Crystal	Symmetry	System	Method	Result
rhombohedral MgCdZnTeO$_6$	R3	-	r²SCAN	softest optical mode frequency at q = 0 (negative if unstable) 114.9 cm⁻¹; ε$_∞$ (isotropic average) 3.844; directionally averaged long-wavelength refractive index 1.960; Δn (n$_e$ − n$_o$) -0.057
SrLa2TiO6	R-3	-	SevenNet-0 (machine-learned potential)	bulk elastic modulus 89 GPa
hexagonal Nb$_2$ZnC	P6$_3$/mmc	-	PET-OMat-S (machine-learned potential)	E$_f$ -0.36 eV atom⁻¹
3R-molybdenum(IV) sulfide	R3m	-	RS-DDH	calculated electronic band gap 1.45 eV
tetragonal Ba$_2$ZnO$_2$ClBr	I4mm	-	GAM	effective mass of electrons 0.35 m_0
Ca3Pt2Au	P4/mmm	-	MACE-MPA-0 (machine-learned potential)	E$_f$ -0.86 eV atom⁻¹
KNa4CuO2Se	P4/mmm	+1.5% uniaxial strain along [001]	N12	E$_{strain}$ 0.835 meV per atom; tension-positive uniaxial stress 0.953 GPa
rhombohedral NbNi$_3$Si$_4$	R3	-	MACE-MPA-0 (machine-learned potential)	softest optical mode frequency at q = 0 (negative if unstable) 114.2 cm⁻¹
SrCa2N2	P-3m1	-	r²SCAN	effective mass of electrons 0.28 m_0
monoclinic Cs$_2$BaCaZnSe$_4$	Cm	+1% biaxial strain in the (010) plane	r²SCAN	volume per atom 37.2 Å³/atom
rhombohedral KLu$_2$NbO$_6$	R3	-	MACE-MPA-0 (machine-learned potential)	elastic stiffness constant C$_{44}$ 47.59 GPa; Poisson's ratio (Hill) 0.301; longitudinal wave velocity of the polycrystalline aggregate 5.341 km s⁻¹; transverse acoustic velocity v$_T$ in polycrystalline form 2.850 km s⁻¹; Θ$_D$ (elastic) 390.0 K
tetragonal Al$_4$GaNAs$_4$	I$\bar{4}$	-	r²SCAN	E$_f$ -0.68 eV atom⁻¹
Sc2Te2Se	Cc	+4.5% shear strain between [010] and [001]	MS1	E$_{strain}$ 6.201 meV per atom; shear stress 1.560 GPa
HgZn3STe3	P3m1	+0.8% biaxial strain in the (10-10) plane	r²SCAN	c 14.23 Å; density ρ 5.995 g/cm^3; ⟨d$_{NN}$⟩ 2.566 Å; minimum first-shell coordination distance d$_{min}$ of S 2.340 Å; first-shell S bond distance (max.) 2.557 Å; ε$_{zz}$ (z normal to the (10$\bar{1}$0) plane) -0.739 %
NbTaW2Si2	Fmm2	on the lattice of HfTaW2Si2	GGA-PBEsol	density of states within about 0.2 eV of the Fermi energy 0.777 states/eV per atom; directionally averaged bare plasma frequency 4.181 eV; orientation-averaged ρλ product 10.78 10⁻¹⁶ Ω m²
monoclinic La$_2$MgScNi$_4$Ga$_4$	C2/m	-	r²SCAN	longitudinal wave velocity of the polycrystalline aggregate 4.411 km s⁻¹; transverse acoustic velocity v$_T$ in polycrystalline form 2.040 km s⁻¹; Θ$_D$ (elastic) 259.9 K